First-principles data

We ran PBEsol on hexagonal Gd3Pt2AuIn3 in P-62m (keeping the La3Pt2AuIn3 lattice) and found that its density of states within about 0.2 eV of the Fermi level is 0.730 states/eV per atom, its spin polarisation near the Fermi level is -12.85 % and its largest spin moment on one atom is 7.005 μB. We ran PET-OMat-S (machine-learned potential) on cubic ErNiAs in F-43m and found that its energy of formation is -0.9 eV/atom. When tetragonal Pb3SeTe2 in I4/mmm is calculated with revTPSS, the energy of formation is -0.4 eV/atom. We ran PBEsol on tetragonal Hf3Ga2 in P4/mbm (keeping the Hf3Si2 lattice) and found that its density of states within about 0.2 eV of the Fermi level is 0.988 states/eV per atom, its shear modulus (Hill average) is 93.84 GPa, its Young's modulus (Hill average) is 237.2 GPa, its elastic constant C11 is 296.4 GPa, its elastic constant C12 is 100.3 GPa and its elastic constant C13 is 126.5 GPa.